{"compound": "A15 Nb3Rh", "method": "LAK", "density of electronic states g(E) within roughly 0.4 eV on either side of the Fermi level [states/eV per atom]": 0.747}
{"compound": "PtSSe", "space_group": "#156", "method": "rVV10", "density of electronic states g(E) within roughly 0.4 eV on either side of the Fermi level [states/eV per atom]": 0.250}